{"formula": "reactant complex of the gas-phase reaction Hf(CH3)2Cp2 + Si(OH)2(OSiH3)2 → Hf(OSi(OH)(OSiH3)2)(CH3)2Cp + CpH", "case": "singlet; second reactant: a molecular model of a geminal silanol; surface modeled: silica", "xc": "ωB97M-V//ωB97X-D3(BJ)", "remark": "not checked against measurements", "enthalpy minus the summed enthalpies of the isolated reactants, all at 298 K [kJ/mol]": -28.7}
{"formula": "reactant complex for gas-phase oxidative addition of N₂H₄ to MoCl₄ to give Mo(NH₂)₂Cl₄", "case": "spin triplet", "xc": "r2SCAN-D4//ωB97X-D3(BJ)", "remark": "not checked against measurements", "enthalpy minus the summed enthalpies of the isolated reactants, all at 298 K [kJ/mol]": -116.3}
{"formula": "reactant complex of the gas-phase reaction Al(CH3CH(CH3)O)(CH3)2 + HOSiH2OSiH2OH → Al(OSiH2OSiH2OH)(CH3CH(CH3)O)(CH3) + CH4", "case": "singlet; second reactant: a molecular model of a pair of neighbouring silanols; surface modeled: silica", "xc": "PBE0-D3(BJ)//ωB97X-D3(BJ)", "remark": "not checked against measurements", "enthalpy minus the summed enthalpies of the isolated reactants, all at 298 K [kJ/mol]": -123.6}
{"formula": "reactant complex for gas-phase oxidative addition of SiH₂Cl₂ to Ru(CH₂CHCHCH₂)(CO)₂ to give RuH(CH₂CHCHCH₂)(SiHCl₂)(CO)₂", "case": "spin singlet", "xc": "PW6B95-D3(BJ)//ωB97X-D3(BJ)", "remark": "not checked against measurements", "enthalpy minus the summed enthalpies of the isolated reactants, all at 298 K [kJ/mol]": -50.0}
{"formula": "precursor complex in the gas-phase formation of Si(CH₃)₃(OB(OSiH₃)₂) and CH₃OH from Si(CH₃)₃(OCH₃) and B(OH)(OSiH₃)₂", "case": "singlet; second reactant: a molecular model of boron's hydroxyl; surface modeled: silica", "xc": "PBE0-D3(BJ)//ωB97X-D3(BJ)", "remark": "not checked against measurements", "enthalpy minus the summed enthalpies of the isolated reactants, all at 298 K [kJ/mol]": -36.1}
{"formula": "product complex of the gas-phase reaction Hf(CH3O)3Cp + Si(OH)2(OSiH3)2 → Hf(OSi(OH)(OSiH3)2)(CH3O)2Cp + CH3OH", "case": "singlet; second reactant: a molecular model of a geminal silanol; surface modeled: silica", "xc": "PBE0-D3(BJ)//ωB97X-D3(BJ)", "remark": "not checked against measurements", "enthalpy minus the summed enthalpies of the isolated reactants, all at 298 K [kJ/mol]": -76.9}
{"formula": "reactant-side complex (gas-phase ligand exchange, RhF₆ + Al(CH₃)₂Cl → RhClF₅ + Al(CH₃)₂F)", "case": "total spin 3/2", "xc": "PW6B95-D3(BJ)//ωB97X-D3(BJ)", "remark": "not checked against measurements", "enthalpy minus the summed enthalpies of the isolated reactants, all at 298 K [kJ/mol]": -351.6}
{"formula": "reaction intermediate of Ni(CO)₃ + SiH₂Cl₂ → Ni(SiH₂Cl)Cl(CO)₃ (oxidative addition, gas phase)", "case": "singlet, both breaking and forming bonds present, off the reaction path", "xc": "r2SCAN-D4//ωB97X-D3(BJ)", "remark": "not checked against measurements", "enthalpy minus the summed enthalpies of the isolated reactants, all at 298 K [kJ/mol]": 21.8}